Simulation summary

MACE-MPA-0 (machine-learned potential) predicts that the strontium hafnium ruthenium oxide Sr2HfRuO6 (C2/m) (remark: without LO-TO splitting) has a top zone-centre optical mode of 727 cm-1.
SevenNet-0 (machine-learned potential) gives FeCoNi2 intermetallic (F-43m) a VRH shear modulus G of 40.18 GPa, a modulus of elasticity (Hill average) of 109.7 GPa, an elastic constant C11 of 141.8 GPa, an elastic constant C12 of 131.7 GPa, an elastic constant C44 of 110.9 GPa and a VRH Poisson's ratio of 0.365.
PET-OMat-S (machine-learned potential) gives CaCN2 (R-3m) (+1.2% uniaxial strain along [11-20]) a strain energy per atom of 0.505 meV per atom and a uniaxial stress (tension positive) of 0.906 GPa.
MACE-MPA-0 (machine-learned potential) predicts that the indium aluminum phosphide In5AlP6 (Cm) (-2% strain applied along the [001] axis) has a strain energy per atom of 2.858 meV per atom and a uniaxial stress (tension positive) of -1.801 GPa.